PET-OMat-S (machine-learned potential) run on InAsS4 in I-4 finished: G_VRH = 6.50 GPa, isotropic Young's modulus in the Voigt–Reuss–Hill (VRH) scheme = 16.66 GPa, elastic tensor component C11 = 22.94 GPa, elastic tensor component C12 = 1.37 GPa, elastic tensor component C13 = 12.70 GPa, elastic tensor component C33 = 21.11 GPa
PBEsol run on In2Au2Sn in P-3m1 finished: G_VRH = 9.36 GPa, isotropic Young's modulus in the Voigt–Reuss–Hill (VRH) scheme = 26.88 GPa, elastic tensor component C11 = 82.95 GPa, elastic tensor component C12 = 60.99 GPa, elastic tensor component C13 = 65.64 GPa, elastic tensor component C33 = 80.51 GPa
SevenNet-0 (machine-learned potential) run on BaLuB2O6 in R-3 finished: G_VRH = 24.94 GPa, isotropic Young's modulus in the Voigt–Reuss–Hill (VRH) scheme = 66.69 GPa, elastic tensor component C11 = 135.5 GPa, elastic tensor component C12 = 61.12 GPa, elastic tensor component C13 = 49.55 GPa, elastic tensor component C33 = 68.39 GPa
PET-OMat-S (machine-learned potential) run on Ag3NbSeTe3 in R3m finished: G_VRH = 14.98 GPa, isotropic Young's modulus in the Voigt–Reuss–Hill (VRH) scheme = 40.20 GPa, elastic tensor component C11 = 54.41 GPa, elastic tensor component C12 = 23.27 GPa, elastic tensor component C13 = 35.53 GPa, elastic tensor component C33 = 118.5 GPa
Stillinger-Weber (force field) run on Cd5HgSTe5 in P3m1 finished: G_VRH = 20.86 GPa, isotropic Young's modulus in the Voigt–Reuss–Hill (VRH) scheme = 54.24 GPa, elastic tensor component C11 = 74.56 GPa, elastic tensor component C12 = 32.31 GPa, elastic tensor component C13 = 28.80 GPa, elastic tensor component C33 = 78.76 GPa
HSE06 run on CrAlGa3 in R-3m finished: G_VRH = 76.03 GPa, isotropic Young's modulus in the Voigt–Reuss–Hill (VRH) scheme = 182.8 GPa, highest Γ-point phonon frequency of the simulation cell = 424.6 cm^-1, VRH Poisson's ratio = 0.202, longitudinal sound velocity v_l (polycrystalline) = 6.118 km s⁻¹, polycrystalline shear wave velocity = 3.738 km s⁻¹
PBEsol run on Sc7AlN8 in P4/mmm finished: G_VRH = 166.3 GPa, isotropic Young's modulus in the Voigt–Reuss–Hill (VRH) scheme = 396.3 GPa, elastic tensor component C11 = 437.7 GPa, elastic tensor component C12 = 86.62 GPa, elastic tensor component C13 = 114.1 GPa, elastic tensor component C33 = 423.5 GPa
PET-OMat-S (machine-learned potential) run on CoNi2Ga in P4/mmm finished: G_VRH = 70.14 GPa, isotropic Young's modulus in the Voigt–Reuss–Hill (VRH) scheme = 185.6 GPa, elastic tensor component C11 = 212.6 GPa, elastic tensor component C12 = 158.6 GPa, elastic tensor component C13 = 143.5 GPa, elastic tensor component C33 = 260.1 GPa
LDA run on CsAlH4 in F-43m finished: G_VRH = 7.29 GPa, isotropic Young's modulus in the Voigt–Reuss–Hill (VRH) scheme = 18.20 GPa, elastic tensor component C11 = 31.76 GPa, elastic tensor component C12 = 2.23 GPa, elastic tensor component C44 = 4.35 GPa
MACE-MPA-0 (machine-learned potential) run on Nb3Mo3IrAl in R3 finished: G_VRH = 73.93 GPa, isotropic Young's modulus in the Voigt–Reuss–Hill (VRH) scheme = 195.6 GPa, elastic tensor component C11 = 283.3 GPa, elastic tensor component C12 = 138.5 GPa, elastic tensor component C13 = 141.1 GPa, elastic tensor component C33 = 249.2 GPa
MACE-MPA-0 (machine-learned potential) run on Hf2CoCuGe2 in P3m1 finished: G_VRH = 77.90 GPa, isotropic Young's modulus in the Voigt–Reuss–Hill (VRH) scheme = 198.5 GPa, elastic tensor component C11 = 255.4 GPa, elastic tensor component C12 = 117.5 GPa, elastic tensor component C13 = 90.86 GPa, elastic tensor component C33 = 218.9 GPa
PET-MAD-S 1.6 (machine-learned potential) run on Al6P3As2Sb in P3m1 finished: G_VRH = 39.51 GPa, isotropic Young's modulus in the Voigt–Reuss–Hill (VRH) scheme = 99.92 GPa, elastic tensor component C11 = 125.3 GPa, elastic tensor component C12 = 48.49 GPa, elastic tensor component C13 = 33.85 GPa, elastic tensor component C33 = 153.6 GPa
PBEsol run on In3GaAlSb5 in Imm2 finished: G_VRH = 23.51 GPa, isotropic Young's modulus in the Voigt–Reuss–Hill (VRH) scheme = 60.27 GPa, VRH Poisson's ratio = 0.282, empirically predicted hardness H_V = 3.550 GPa, longitudinal sound velocity v_l (polycrystalline) = 3.781 km s⁻¹, polycrystalline shear wave velocity = 2.085 km s⁻¹
PET-OMat-S+D3(BJ) (machine-learned potential) run on MgHf2O5 in Cmcm finished: G_VRH = 63.58 GPa, isotropic Young's modulus in the Voigt–Reuss–Hill (VRH) scheme = 167.9 GPa, VRH Poisson's ratio = 0.321, longitudinal sound velocity v_l (polycrystalline) = 5.770 km s⁻¹, polycrystalline shear wave velocity = 2.965 km s⁻¹, Debye temperature from elastic constants = 417.9 K
SevenNet-l3i5 (machine-learned potential) run on Sc2ZnIn in P4/mmm finished: G_VRH = 17.38 GPa, isotropic Young's modulus in the Voigt–Reuss–Hill (VRH) scheme = 47.71 GPa, elastic tensor component C11 = 86.74 GPa, elastic tensor component C12 = 52.94 GPa, elastic tensor component C13 = 58.14 GPa, elastic tensor component C33 = 62.39 GPa
MACE-MPA-0 (machine-learned potential) run on ZrCoGe in P4/nmm finished: G_VRH = 75.71 GPa, isotropic Young's modulus in the Voigt–Reuss–Hill (VRH) scheme = 194.7 GPa, elastic tensor component C11 = 237.9 GPa, elastic tensor component C12 = 108.2 GPa, elastic tensor component C13 = 117.8 GPa, elastic tensor component C33 = 204.0 GPa